Simulation summary

According to r2SCAN+rVV10, amorphous Si61Y39 oxynitride with 17% N (remark: a learned potential made the glass) has a material density of 3.734 g/cm3, a modulus of elasticity of 105 GPa, a mean cation coordination number of 4.99, a bond length averaged over all bonds of 2.004 Å and a ΔEf of -2.97 eV/atom. According to r2SCAN, amorphous hafnium lanthanum silicon oxide (La/(Hf+La+Si) = 0.13, Si/(Hf+La+Si) = 0.05) (remark: a learned potential made the glass) has a low-frequency dielectric constant of 18.9. According to a learned potential, a-Ge–Si–Te–Se (18 at.% Ge, 14 at.% Si, 55.8 at.% Te and 12.2 at.% Se) has a mass density ρm of 4.653 g/cm3, an atomic density of 28.64 atoms/nm³ and a ⟨r⟩ of 2.691. According to r2SCAN with HSE06's shift, amorphous Al48Zr35La17 oxynitride with 39% N (remark: a learned potential made the glass) has a calculated Eg (Tauc) of 3.68 eV and an optical constant n at 633 nm of 2.175. According to r2SCAN+rVV10, a-AlHfScOx (Al:Hf:Sc = 40:33:27) (remark: a learned potential made the glass) has a material density of 5.893 g/cm3, a modulus of elasticity of 152 GPa, a mean cation coordination number of 5.62, a bond length averaged over all bonds of 2.016 Å and a ΔEf of -3.56 eV/atom. At the r2SCAN level, a-Zr–Ni–N (51 at.% Zr, 9 at.% Ni and 40 at.% N) (remark: a learned potential made the glass) shows a material density of 6.475 g/cm3, a ⟨CN⟩ of 9.17, a bond length averaged over all bonds of 2.709 Å and a ΔEf of -1.28 eV/atom. According to r2SCAN, a-Ge–Te–Se (27 at.% Ge, 63 at.% Te and 10 at.% Se) (remark: a learned potential made the glass) has a low-frequency dielectric constant of 21.4. According to r2SCAN+rVV10, a-AlTiScOx (Al:Ti:Sc = 56:29:15) (remark: a learned potential made the glass) has a material density of 3.506 g/cm3, a modulus of elasticity of 141 GPa, a mean cation coordination number of 5.07, a bond length averaged over all bonds of 1.900 Å and a ΔEf of -3.33 eV/atom. At the r2SCAN+rVV10 level, a-SiBN (atomic ratio Si:B:N = 52:31:17, density 2.607 g/cm³) (remark: a learned potential made the glass) shows a modulus of elasticity of 180 GPa, a ⟨CN⟩ of 4.20, a bond length averaged over all bonds of 1.998 Å, a ΔEf of -0.0460 eV/atom and a pressure (p) of 1.2 GPa. According to r2SCAN, amorphous Al50Ta21La20Si9 oxide (remark: a learned potential made the glass) has a formation energy E_f of -3.212 eV/atom. At the r2SCAN with HSE06's shift level, amorphous Ge21Sb13Te45S21 (remark: a learned potential made the glass) shows an optical constant n at 1550 nm of 3.608. At the r2SCAN+rVV10 level, a-Ge–Te (23 at.% Ge and 77 at.% Te) (remark: a learned potential made the glass) shows a material density of 5.397 g/cm3, a modulus of elasticity of 19.4 GPa, a ⟨CN⟩ of 2.58 and a ΔEf of 0.0761 eV/atom. According to r2SCAN, a-NbTaSiOx (Nb:Ta:Si = 56:34:10) (remark: a learned potential made the glass) has a low-frequency dielectric constant of 19.8. According to r2SCAN, amorphous Ni79Ti14B7 (remark: a learned potential made the glass) has a material density of 8.167 g/cm3, a ⟨CN⟩ of 12.1, a bond length averaged over all bonds of 2.483 Å and a ΔEf of -0.150 eV/atom. At the HSE06 level, a-Al-Si-O-N (cation ratio Al:Si = 61:39, N/(N+O) = 0.13) (remark: a learned potential made the glass) shows a calculated band gap including tail states of 4.75 eV. According to r2SCAN with HSE06's shift, a-Si-Al-Y-O-N (cation ratio Si:Al:Y = 51:38:11, N/(N+O) = 0.41) (remark: a learned potential made the glass) has a calculated Eg (Tauc) of 4.99 eV and an optical constant n at 633 nm of 1.833. According to r2SCAN+rVV10, a-HfZrAlOx (Hf:Zr:Al = 60:28:12) (remark: a learned potential made the glass) has a material density of 7.854 g/cm3, a modulus of elasticity of 147 GPa, a mean cation coordination number of 6.28, a bond length averaged over all bonds of 2.095 Å and a ΔEf of -3.65 eV/atom. According to r2SCAN, amorphous In89W11 oxide (remark: a learned potential made the glass) has a low-frequency dielectric constant of 16.6. At the r2SCAN level, Co–Fe–Ta–B metallic glass (39 at.% Co, 23 at.% Fe, 18 at.% Ta and 20 at.% B) (remark: a learned potential made the glass) shows a material density of 10.48 g/cm3, a bond length averaged over all bonds of 2.515 Å and a ΔEf of -0.0464 eV/atom. At the r2SCAN with HSE06's shift level, amorphous Zr39Ti29Si17Y15 oxide (remark: a learned potential made the glass) shows a calculated Eg (Tauc) of 4.56 eV and an optical constant n at 633 nm of 2.060. According to r2SCAN+rVV10, a-HfZrLuAlOx (Hf:Zr:Lu:Al = 71:11:10:8) (remark: a learned potential made the glass) has a material density of 8.485 g/cm3, a modulus of elasticity of 139 GPa, a mean cation coordination number of 6.15, a bond length averaged over all bonds of 2.100 Å and a ΔEf of -3.69 eV/atom. According to r2SCAN+rVV10, a-Si–Te (41 at.% Si and 59 at.% Te) (remark: a learned potential made the glass) has a material density of 4.253 g/cm3, a modulus of elasticity of 21.9 GPa, a ⟨CN⟩ of 2.83, a bond length averaged over all bonds of 2.514 Å and a ΔEf of 0.0338 eV/atom. At the r2SCAN+rVV10 level, a-Si-Zr-Sr-Mg-O-N (cation ratio Si:Zr:Sr:Mg = 56:23:16:5, N/(N+O) = 0.54) (remark: a learned potential made the glass) shows a material density of 3.823 g/cm3, a modulus of elasticity of 121 GPa, a mean cation coordination number of 4.90, a bond length averaged over all bonds of 2.062 Å and a ΔEf of -2.14 eV/atom. At the r2SCAN level, a-TaHfOx (Ta:Hf = 74:26) (remark: a learned potential made the glass) shows a low-frequency dielectric constant of 20.2.